Calculations on interstitial Fe in monoclinic HfO2 (space group P21/c) (charge +2, spin 2, about Ci symmetry, nucleus: O with 1 Fe at 1.94 Å and 3 Hf at 2.16 to 2.21 Å, 1.94 Å from the atom with the most spin, mean of 2 alike) with DFT-HSE06 yield a net p spin on the atom (in its PAW sphere) of 0.069 electrons.
Calculations on Ge incorporated on the Si sublattice paired with C incorporated on the O sublattice (Ge(Si)–C(O)) in low quartz (SiO₂) (charge -1, spin 1/2, about C1 symmetry, nucleus: O with 2 Si at 1.60 to 1.65 Å, 2.81 Å from the atom with the most spin) with DFT-HSE06 yield a net p spin on the atom (in its PAW sphere) of 0.022 electrons.
Calculations on a native N interstitial (Nᵢ) in β-Si₃N₄ (charge 0, spin 1/2, about Cs symmetry, nucleus: N with 3 Si at 1.71 to 1.74 Å, 3.7 Å from the atom with the most spin, mean of 2 alike) with DFT-HSE06 yield a net p spin on the atom (in its PAW sphere) of 0.014 electrons.
With DFT-HSE06, we obtain for P on O's site in alpha-Al2O3 (space group R-3c) (charge 0, spin 1/2, about C2 symmetry, nucleus: O with 4 Al at 1.85 to 1.95 Å, 2.95 Å from the atom with the most spin, mean of 2 alike) a net p spin on the atom (in its PAW sphere) of 0.010 electrons.